Simulation summary

Q: What does r2SCAN+rVV10 give for Zn2O(CN2) [P4/nmm]?
A: The formation energy is -0.4 eV/atom.

In the lab, Al2SiO5 (sillimanite, Pnma) shows a formation enthalpy of -2584 kJ/mol (298 K, optimised to fit calorimetry and reversal experiments, calorimetry plus phase equilibria).
Task: estimate the r²SCAN result for Al2SiO5 [Cc].
Answer: formation energy -3.1 eV/atom

Q: What does r2SCAN+rVV10 give for monoclinic Ge2Se5 [C2]?
A: The formation energy is -0.2 eV/atom.

Task: estimate the r2SCAN+U result for trigonal O4TiV2 [P-3m1].
Answer: formation energy -2.6 eV/atom

Task: estimate the r²SCAN result for cubic MoTi3 [Fm-3m].
Answer: formation energy 0.0 eV/atom

Task: estimate the r²SCAN result for cubic SnV6Zn [Pm-3].
Answer: formation energy -0.1 eV/atom

Task: estimate the r²SCAN result for orthorhombic Cu2PtTi [Pmn21].
Answer: formation energy -0.5 eV/atom

Q: What does r²SCAN give for Ti2TaC [Cmmm]?
A: The formation energy is -0.5 eV/atom.